{"compound": "Hf2CSb", "space_group": "P63/mmc", "method": "r²SCAN+SOC", "remark": "doubtful: it includes the strain energy of another functional's geometry", "ΔE_f [eV/atom]": -0.9}
{"compound": "monoclinic CoMnS3", "space_group": "P2_1/m, No. 11", "method": "HSE06", "remark": "doubtful: it includes the strain energy of another functional's geometry", "ΔE_f [eV/atom]": -0.5}